First-principles data

At the rev-vdW-DF2 + harmonic transition-state theory level, outward migration of boron at the Ni/Si-terminated (010) surface of NiSi (axes b < a < c, 1.7 B atoms/nm², from its most stable site up to 2.15 Å deep to that on the surface) (remark: not checked against measurements; a host atom moved far off its site; metastable, as a structure with a displaced host atom lies over 1 eV lower) shows a log₁₀(k/s⁻¹) at 200 °C of 9.0, a log₁₀(k/s⁻¹) at 300 °C of 9.7 and a log₁₀(k/s⁻¹) at 400 °C of 10.2.
At the r2SCAN meta-GGA level, a Ga atom (bonded to 5 O; 3.70 Å from the defect) at interstitial H (charge -1; as H on metal; nearest metals Ga at 1.8 Å, In at 1.9 Å, Ga at 2.8 Å, Ga at 3.0 Å and Zn at 3.2 Å) in amorphous In-Ga-Zn oxide (In:Ga:Zn = 1:4:1) (remark: such values missed their lab check; a learned potential made the glass; usually not the lowest form at this charge) shows a ⁷¹Ga QCC (C_Q) of -6.5 MHz and an EFG tensor asymmetry of 0.41.
At the r2SCAN ΔSCF level, a Zn atom (neighbours O at 1.92, 2.05 and 2.12 Å; H at 1.63 Å; nearest metal Zn at 2.95 Å; 1.63 Å from the defect) at an O vacancy holding one H (charge +1; as H on metal; the missing O was bonded to 4 Zn; nearest metals Zn at 1.8 Å, Zn at 1.9 Å, Zn at 2.6 Å, Zn at 2.7 Å and Zn at 3.1 Å) in amorphous Ga-Zn-O with Ga:Zn = 1:5 (remark: not checked against measurements; a learned potential made the glass; without the cell's charged background, about 0.2 eV higher per unit of positive charge) shows a Zn 2p core-level binding energy shift relative to the Zn average in the defect-free film of 0.77 eV.
At the ωB97X-D3(BJ) level, an intermediate local minimum on the potential energy surface of the gas-phase protolysis PtF₆ + CH₃OH → Pt(CH₃O)F₅ + HF (triplet, whose only reacting bonds are the old Pt-F and the new H-F) shows a r(Pt–F) of the scissile bond of 2.14 Å, a Pt-F Mayer bond order (bond broken by the reaction) of 0.30, a r(H–O) of the scissile bond of 6.44 Å, a H-O Mayer bond order (bond broken by the reaction) of 0.00, a Pt–O separation for the bond created by the reaction of 5.31 Å and a Mayer bond order of the new Pt–O bond made by the reaction of 0.00.
According to ωB97X-D3(BJ), the gas-phase oxidative addition Ru(CO)3 + HF → RuHF(CO)3 has a Hirshfeld charge of Ru in the first reactant of 0.20 e, a bond distance d(F–H) (reactant 2, reacting bond) of 0.93 Å, a F–H Mayer bond order in the second reactant (reacting bond) of 0.97 and a Hirshfeld charge on F in the second reactant of -0.22 e.
At the HSE06 on r2SCAN geometries level, the 102 O atoms in a-In–Ga–Zn–O with cation ratio In:Ga:Zn = 3:2:1 (quenched sample no. 4, free of defects) (remark: such values missed their lab check; a learned potential made the glass) shows an overall mean magnitude of the ¹⁷O NMR quadrupolar coupling C_Q of 3.89 MHz, a ¹⁷O QCC C_Q (mean magnitude over the 46 oxygen atoms coordinated to 3 metal centers) of 5.01 MHz and a ¹⁷O QCC C_Q (mean magnitude over the 55 oxygen atoms coordinated to 4 metal centers) of 2.97 MHz.
At the RPBE at r2SCAN's lattice level, the Ti-B pair (TiMg–BMg) in magnesium oxide (MgO) (defect charge +3, Cs point symmetry) shows an interatomic distance d_B–O from the defect B, averaged over 3 adjacent O atoms of 1.416 Å.
According to RPBE//r2SCAN+rVV10, the etch step (*Ge)2(*GeH)Ge(OH) + HF(g) → (*Ge)(*GeH)GeF(OH) + *GeH (HF breaking the Ge-Ge back bond) on Ge(100)-(2×1), with one H on each dimer atom (1.28 nm² cell) (remark: r2SCAN+rVV10 missed its lab check on barriers) has an activation energy from the adsorbed state of 1.78 eV, a transition-state energy relative to the separated reactants of 1.47 eV and an activation energy of the reverse reaction of 1.03 eV.
At the r2SCAN on r2SCAN+rVV10 geometries level, the reaction S-S + CH3OH → S-OCH3 + H-S of one molecule with one S-S bond in amorphous GeS2 (mean over 3 typical bonds) (remark: barely checked against measurements; a learned potential made the glass; probably about 0.2 eV too low, to judge by coupled cluster on molecules) shows a relative TS energy ΔETS (w.r.t. the gas-phase reactant and guest-free glass) of 2.87 eV and a barrier to reaction from the molecule's energetically most favourable state beside the bond of 2.90 eV.
At the PBE0-D3(BJ)/SMD//B3LYP-D4 with no outer waters and a literature proton hydration energy level, the loss of H⁺ and H₂O from [Pb(C₂H₇O₇P₂)(H₂O)₄]⁺ to give [Pb(C₂H₆O₇P₂)(H₂O)₃] in water (ligand, in any protonation state: 1-hydroxyethane-1,1-diphosphonate) (remark: the same calculation in ωB97M-V/SMD missed its lab check; the method's mean absolute error on like measurements is 4.1 log units) shows a pK_a at 25 °C of -1.9.
According to RPBE, an O vacancy near the interface of HfO2/SiO2 on Si(110) (0.4 Å into the amorphous SiO2 from interface 3, the second interface of SiO2 with HfO2, total charge 0, reaction: Si-Si + H2 → Si-H + H-Si) (remark: one path at one site in one model; not checked against measurements) has an activation energy of the reverse reaction of 2.30 eV.
At the HISS level, Ti on Al's site next to interstitial H in wurtzite AlN in P63mc (net spin 1 μB at charge +1 and 0 μB at charge 0, in a metastable form at charge +1) (remark: one charge is never the lowest (negative U); such barriers missed their lab check, and real ones can be far lower) shows a classical barrier to electron trapping by the defect in charge state +1, from configuration-coordinate curves of 2.13 eV, a classical h⁺ capture barrier (CCD curve crossing, q_initial = 0) of 0.09 eV and an activation barrier for capture of a hole at charge 0, Marcus model of 0.02 eV.
At the HSE06 hybrid DFT level, Cr on Zn's site in wurtzite ZnO in P63mc (net spin 2 μB at charge +2 and 3 μB at charge +1) shows a generalized coordinate change ΔQ, charge states +2/+1 of 2.24 amu^½ Å and a ΔR_max between charge states +2 and +1 of 0.19 Å.
According to HSE06 hybrid DFT, a complex of one nitrogen vacancy and 2 hydrogen atoms near the interface of Al₂O₃ on GaN(0001) (Ga-face GaN(0001)/Al₂O₃, interface no. 1, 4.1 Å on the GaN side) (remark: one site in one model; a metastable level; this method missed its lab check) has a defect transition level (+3/+2) above EV of GaN of 1.82 eV, a defect transition level (+2/+1) above EV of GaN of 0.00 eV and a defect transition level (0/-1) above EV of GaN of 3.04 eV.
According to HSE06 ΔSCF on r2SCAN geometries, Al on In's site next to Zr on In's site in bixbyite In2O3 in Ia-3 (charge +1, on the In site with 6 O at 2.18 Å and the In site with 6 O at 2.13 to 2.23 Å, atom: Zr with 6 O at 2.07 to 2.21 Å, part of the defect) (remark: such values missed their lab check, which had only other elements) has a Zr 3d XPS chemical shift vs. Zr on the In site (q = +1) of -0.02 eV.
At the RPBE on r2SCAN geometries level, Y on Hf's site in HfN in Fm-3m (remark: not checked against measurements) shows a solution energy of Y relative to bulk Y and bulk Hf of -0.12 eV.
At the r2SCAN meta-GGA level, a freestanding [100]-oriented nanowire, 0.47 nm in diameter, of platinum dialuminide (PtAl₂) in Fm-3m (wire stoichiometry Al₄Pt₂, 6 atoms in the 1D unit cell, temperature 300 K, axial current flow) (remark: not checked against measurements) shows a ballistic conductance at E − EF = -0.2 eV of 1.02 G₀, a ballistic conductance at E − EF = -0.1 eV of 1.43 G₀, a ballistic conductance at E − EF = +0.1 eV of 1.61 G₀ and a ballistic conductance at E − EF = +0.2 eV of 1.03 G₀.
At the r2SCAN-D4/SMD//B3LYP-D4 level, solution-phase oxidation of the Si-Si linkage of SiH₃-SiH₃ (a molecular cluster representing silicon) by H₂O₂ in water (stepwise oxidative pathway, 1 M etchant, 4 added explicit waters) (remark: this method missed its lab check) shows a ΔG of the reactant complex vs. separated reactants (25 °C) of 28.5 kJ mol⁻¹, an intermediate Gibbs free energy w.r.t. reactants at infinite separation (unbroken bond, 25 °C) of 84.4 kJ mol⁻¹, a ΔG(TS2) vs. separated reactants (Si–O formation, Si–Si and O–O scission, H transfer, 25 °C) of 81.2 kJ mol⁻¹ and a Gibbs free energy change from the separated reactants to the product complex at 25 °C of -465.4 kJ mol⁻¹.
At the r2SCAN meta-GGA level, heavily Te-doped Si₃Ge (P-4m2) with 0.521% substitution on the Si sublattice (1.9×10²⁰ cm⁻³) (ordered-alloy crystal, periodically repeated neutral dopant, C2v site next to 2 Si and 2 Ge, fixed undoped r2SCAN cell) (remark: the same calculation in HSE06 missed its lab check; another form is close in energy, and other methods may prefer it) shows a spin-orbit correction to the optical effective mass m*_opt in a rigid-band model of the pristine host at equal electron density of 0.0 %.
At the harmonic transition-state theory on rev-vdW-DF2 level, the reaction Mo((CH3)3CN)2Cl2* → Mo((CH3)3CN)2Cl* + Cl* on Mo(110) precovered with 3.4 C2H5 per nm² (in-plane cell area 1.75 nm²) (remark: this method missed its lab check on clean surfaces' barriers; the saddle has no imaginary mode on a rigid slab; may be too fast, as any rise to the separated fragments isn't counted) shows a log10 of the probability of reaction per impinging gas molecule at 300 °C, provided the layer does not block it of 0.0.
At the transition-state theory on HSE06-D3(BJ)//r2SCAN+rVV10 level, the reaction PH3(g) → PH2* + H* (dissociative adsorption; PH2 goes to the Ga atom and H to the N atom) at two bonded surface atoms (bare Ga and bare N) on bare GaN(11-20) (in-plane supercell area of 1.14 nm²) (remark: r2SCAN+rVV10 missed its lab check on barriers) shows a log10 of the gas-surface reaction rate per available site (s⁻¹) at a reactant partial pressure of 1 Torr and 700 °C of 2.3, a log10 of the gas-surface reaction rate per available site (s⁻¹) at a reactant partial pressure of 1 Torr and 900 °C of 2.5, a log10 of the gas-surface reaction rate per available site (s⁻¹) at a reactant partial pressure of 1 Torr and 1100 °C of 2.6, a log10 surface reaction rate constant (s⁻¹, from the adsorbed state, 700 °C) of 7.5, a log10 surface reaction rate constant (s⁻¹, from the adsorbed state, 900 °C) of 8.4 and a log10 surface reaction rate constant (s⁻¹, from the adsorbed state, 1100 °C) of 9.1.
At the RPBE on rescaled rev-vdW-DF2 geometries level, inward diffusion of N at the Al/Ru-terminated RuAl(110) surface (1.3 N atoms/nm², from its most stable site up to 2.15 Å deep to that 2.15 to 4.3 Å deep) (remark: not checked against measurements) shows an overall activation energy (no ZPE) of 1.28 eV.
According to G0W0@ωB97X-D3(BJ)//ωB97X-D3(BJ), gaseous C2H5 (name: ethyl radical) (remark: not checked against measurements) has a binding energy of the occupied level numbered 7 from the HOMO, degenerate sets counted once of 15.9 eV, a binding energy of the occupied level numbered 8 from the HOMO, degenerate sets counted once of 19.9 eV, a binding energy of the occupied level numbered 9 from the HOMO, degenerate sets counted once of 20.6 eV, a binding energy of the occupied level numbered 10 from the HOMO, degenerate sets counted once of 24.1 eV and a binding energy of the occupied level numbered 11 from the HOMO, degenerate sets counted once of 24.6 eV.
At the transition-state theory with Eckart tunneling on ωB97M-V//ωB97X-D3(BJ) level, the protonolysis reaction MoI₄ + HN(CH₃)₂ → Mo(N(CH₃)₂)I3 + HI in the gas phase (remark: this method missed its lab check on rates) shows a decadic logarithm of the fraction of reactive collisions in the infinite-pressure limit at 100 °C of -8.7, a decadic logarithm of the fraction of reactive collisions in the infinite-pressure limit at 200 °C of -7.8, a decadic logarithm of the fraction of reactive collisions in the infinite-pressure limit at 300 °C of -7.2 and a decadic logarithm of the fraction of reactive collisions in the infinite-pressure limit at 400 °C of -6.8.